Computed values

According to DFT (PBEsol), La2NiGa10 [I4/mmm] (r2SCAN structure) has a ⟨vF⟩ of 6.54 ×10⁵ m/s. According to r²SCAN with spin–orbit coupling, Nb₂OsB₂ [P4/mnc] (r2SCAN-relaxed structure) has a ⟨vF⟩ of 2.92 ×10⁵ m/s. According to LAK, KCu4As2 [R-3m] (r2SCAN structure) has a ⟨vF⟩ of 6.97 ×10⁵ m/s. At the DFT (PBEsol) level, CaNiGe [P4/nmm] (r2SCAN-relaxed structure) shows a ⟨vF⟩ of 4.29 ×10⁵ m/s. According to DFT (PBEsol), LuRu₂Si₂ [I4/mmm] (r2SCAN-relaxed structure) has a ⟨vF⟩ of 5.65 ×10⁵ m/s. According to r²SCAN with spin–orbit coupling, NiHg₄ [Im3̄m] (r2SCAN-relaxed structure) has a ⟨vF⟩ of 6.82 ×10⁵ m/s. According to r²SCAN with spin–orbit coupling, Li2RhGa [F-43m] (r2SCAN structure) has a ⟨vF⟩ of 8.62 ×10⁵ m/s. According to LAK, Hf₃AlN [Cmcm] (r2SCAN-relaxed structure, a < c < b) has a ⟨vF⟩ of 5.09 ×10⁵ m/s. At the hybrid DFT (HSE06) level, Sc₃OsC₄ [C2/m] (relaxed using the r2SCAN functional, b the shortest axis and a the longest) shows a ⟨vF⟩ of 5.50 ×10⁵ m/s. According to LAK, YCI [C2/m] (DFT-r2SCAN optimised structure, b0 < a0 < c0) (remark: without dispersion, so weakly bound layers or chains may lie too far apart) has a ⟨vF⟩ of 5.42 ×10⁵ m/s. According to DFT (PBEsol), BaPt₂Ga₂ [P2₁/c] (relaxed using the r2SCAN functional, b the shortest axis and a the longest) has a ⟨vF⟩ of 4.01 ×10⁵ m/s. At the hybrid DFT (HSE06) level, SrNiSn3 [I4mm] (r2SCAN structure) shows a ⟨vF⟩ of 8.48 ×10⁵ m/s. At the DFT (PBEsol) level, Heusler Ni₂ZrIn [Fm3̄m] (r2SCAN-relaxed structure) shows a ⟨vF⟩ of 3.65 ×10⁵ m/s. According to r²SCAN with spin–orbit coupling, Ni₂Ga₃ [P3̄m1] (r2SCAN-relaxed structure) has a ⟨vF⟩ of 8.29 ×10⁵ m/s. According to hybrid DFT (HSE06), YIrGe [Pnma] (DFT-r2SCAN optimised structure, b0 < a0 < c0) has a ⟨vF⟩ of 4.30 ×10⁵ m/s. At the LAK level, Zr₂Be₁₇ [R3̄m] (r2SCAN-relaxed structure) shows a ⟨vF⟩ of 6.73 ×10⁵ m/s. According to DFT (r2SCAN), ullmannite-type NiSbSe (r2SCAN-relaxed structure) has a ⟨vF⟩ of 3.96 ×10⁵ m/s. At the hybrid DFT (HSE06) level, C15 CaPt₂ [Fd3̄m] (r2SCAN-relaxed structure) shows a ⟨vF⟩ of 6.40 ×10⁵ m/s. According to hybrid DFT (HSE06), Sc4Rh7Ge6 [Im-3m] (r2SCAN structure) has a ⟨vF⟩ of 4.26 ×10⁵ m/s. According to DFT (PBEsol), Sc3RuC4 [C2/m] (r2SCAN structure, axes b < c < a) has a ⟨vF⟩ of 3.85 ×10⁵ m/s. According to hybrid DFT (HSE06), filled β-Mn-type Mo₃Pt₂N (r2SCAN-relaxed structure) has a ⟨vF⟩ of 2.93 ×10⁵ m/s. According to r²SCAN with spin–orbit coupling, NiPdTe [Pnma] (r2SCAN structure, axes b < c < a) has a ⟨vF⟩ of 4.35 ×10⁵ m/s. According to DFT (PBEsol), Sr₂N [R3̄m] (r2SCAN-relaxed structure) (remark: without dispersion, so weakly bound layers or chains may lie too far apart) has a ⟨vF⟩ of 4.72 ×10⁵ m/s. At the LAK level, Fe2P-type Pt₂Ge (r2SCAN-relaxed structure) shows a ⟨vF⟩ of 7.87 ×10⁵ m/s. According to DFT (PBEsol), SrPtIn₄ [Cmcm] (r2SCAN-relaxed structure, a < c < b) has a ⟨vF⟩ of 8.09 ×10⁵ m/s. At the hybrid DFT (HSE06) level, B2 YRh [Pm-3m] (r2SCAN structure) shows a ⟨vF⟩ of 8.21 ×10⁵ m/s. According to LAK, SrPdSi [P213] (r2SCAN structure) has a ⟨vF⟩ of 5.51 ×10⁵ m/s. At the DFT (r2SCAN) level, Zr₂InN [P6₃/mmc] (r2SCAN-relaxed structure) shows a ⟨vF⟩ of 5.15 ×10⁵ m/s. At the hybrid DFT (HSE06) level, fcc Ba (r2SCAN-relaxed structure) (remark: this method found a gap on its coarse mesh, which may be false; the lattice has imaginary phonons at 295 K in one or more functionals) shows a ⟨vF⟩ of 3.57 ×10⁵ m/s. According to r²SCAN with spin–orbit coupling, Os3Sn7 [Im-3m] (r2SCAN structure) has a ⟨vF⟩ of 2.26 ×10⁵ m/s. According to DFT (r2SCAN), Zr₂NiAs₂ [P6₃/mmc] (r2SCAN-relaxed structure) has a ⟨vF⟩ of 4.99 ×10⁵ m/s. According to r²SCAN with spin–orbit coupling, La₂CCl [R3̄m] (r2SCAN-relaxed structure) has a ⟨vF⟩ of 5.38 ×10⁵ m/s.